DFT results

## Pt(CH2CHCH2)(CH2CHCH) adsorbed on Si-terminated PtSi(011) (axes b < a < c)
rev-vdW-DF2 results
shortest bond from adsorbate Pt to surface Pt: 2.79 Å
shortest bond from adsorbate Pt to surface Si: 2.95 Å
shortest bond from adsorbate C to surface Si: 1.85 Å
longest Pt-C bond length within the adsorbate: 2.28 Å
longest C-C bond length within the adsorbate: 1.52 Å